Computed values

compound	system	theory	remark	energy of the molecule beside the bond before it reacts (relative to the free gas and the empty glass) [eV]
Si44N62H26 supercell representing amorphous SiN:H with 20 at% H	reaction Si-H + H2O → Si-OH + H2 of one molecule with one Si-H bond, one site selected for low final-state energy, d(Si–H) = 1.48 Å, attacked Si with 1 H and 3 N neighbors, leaving H with 1 Si	r2SCAN+rVV10	not checked against measurements; the glass is a bond-switching model	-0.70